Simulation summary

- SnInNaF6 (space group P312, No. 149): MS-B86bl conduction-band effective mass 0.73 m_e
- RhSrRbF6 (space group P312, No. 149): DFT-r2SCAN (remark: doubtful) conduction-band effective mass 4.56 m_e
- Zn2Be2STe3 (space group P-4m2, No. 115): DFT (LDA) conduction-band effective mass 0.18 m_e
- Bi2S2Te (space group C2/m, No. 12): GLLB-SC (remark: doubtful) conduction-band effective mass 0.22 m_e
- ZrSi2C3 (space group Imm2): AM05 (remark: doubtful: the gap is so narrow that the bands may be inverted) conduction-band effective mass 0.32 m_e
- Al2Si2O7 (space group C2/m, No. 12): DFT-PBEsol conduction-band effective mass 0.41 m_e
- ZnNa2O2 (space group I4/mmm, No. 139): OFR2 conduction-band effective mass 0.49 m_e
- BiLaRb2Te2S2 (space group P2/m, No. 10): DFT-HSE06 conduction-band effective mass 0.24 m_e